Calculated properties

When S2Se6SnZr3 (Pm) is calculated with PBE+D3(BJ), the mass per unit volume is 5.325 g/cm^3, the mean NN distance is 2.621 Å, the lattice parameter a is 6.520 Å, the b-axis lattice constant is 3.716 Å, the lattice constant c is 11.97 Å and the conventional unit cell angle β is 90.11 deg.

When C3Si3Sn2 (P3m1) is calculated with DFT-LDA, the mass per unit volume is 5.026 g/cm^3, the mean NN distance is 2.044 Å, the lattice parameter a is 3.141 Å, the lattice constant c is 13.83 Å and the ⟨d⟩ from the C site to its 4 NNs is 1.974 Å.

When CuO2 (Fd-3m) (-1% isotropic strain within the (001) plane) is calculated with DFT (PBE), the mass per unit volume is 4.446 g/cm^3, the mean NN distance is 1.920 Å, the d_min(Cu–first shell) is 1.920 Å, the maximum distance from Cu to its first-shell neighbors is 2.008 Å and the out-of-plane strain ε⊥ for the (001) orientation is 2.730 %.

When MoWSe4 (P-6m2) is calculated with rev-vdW-DF2, the mass per unit volume is 8.021 g/cm^3, the mean NN distance is 2.543 Å, the lattice parameter a is 3.302 Å, the lattice constant c is 13.06 Å and the ⟨d⟩ from the W site to its 6 NNs is 2.546 Å.

In experiments on FeNi (tetrataenite, P4/mmm), the density is 8.275 g/cm³ (calculated from cell). When FeNi (P4mm) (input structure: Cmm2, No. 35) is calculated with DFT (PBE), the mass per unit volume is 8.364 g/cm^3, the mean NN distance is 2.504 Å, the lattice parameter a is 2.504 Å, the lattice constant c is 10.88 Å and the shortest distance between nickel and a neighbouring atom is 2.504 Å.

Experiment gives Cu2Te (hexagonal, P6/mmm) a density of 7.34 g/cm³. When Cu2Te (Imm2) is calculated with DFT (PBE), the mass per unit volume is 6.544 g/cm^3, the mean NN distance is 2.525 Å, the lattice parameter a is 4.327 Å, the b-axis lattice constant is 6.670 Å, the lattice constant c is 4.478 Å and the shortest distance between copper and a neighbouring atom is 2.522 Å.

When TaVO5 (Pm) is calculated with DFT (PBE), the mass per unit volume is 5.728 g/cm^3, the mean NN distance is 1.830 Å, the lattice parameter a is 3.838 Å, the b-axis lattice constant is 3.679 Å, the lattice constant c is 6.520 Å and the conventional unit cell angle β is 100.9 deg.

When C4Ge3HfSi6 (R3m) is calculated with DFT (PBE), the mass per unit volume is 4.901 g/cm^3, the mean NN distance is 2.076 Å, the lattice parameter a is 3.089 Å, the lattice constant c is 75.40 Å and the ⟨d⟩ from the Hf site to its 10 NNs is 2.981 Å.

We ran DFT-LDA on ordered GeS0.8Se0.2 (I4/mmm) and found that its mass per unit volume is 4.952 g/cm^3, its mean NN distance is 2.624 Å, its lattice parameter a is 3.784 Å, its lattice constant c is 26.71 Å and its ⟨d⟩ from the Ge site to its 6 NNs is 2.674 Å.

In experiments on CSi (α, P63mc), the density is 3.19 g/cm³ (ceramic). When CSi (Pm) is calculated with DFT (PBEsol), the mass per unit volume is 3.167 g/cm^3, the mean NN distance is 1.721 Å, the lattice parameter a is 5.060 Å, the b-axis lattice constant is 2.841 Å, the lattice constant c is 5.982 Å and the conventional unit cell angle β is 102.0 deg.

We ran DFT (PBEsol) on Co5Pt3Pd2 (P2/m) (spins alternating (010) planes) and found that its mass per unit volume is 14.23 g/cm^3 and its mean NN distance is 2.598 Å.

When Cu6GaPt (P4/mmm) is calculated with DFT (PBE), the mass per unit volume is 10.37 g/cm^3, the mean NN distance is 2.615 Å, the lattice parameter a is 3.761 Å, the lattice constant c is 7.317 Å and the ⟨d⟩ from the Cu site to its 12 NNs is 2.635 Å.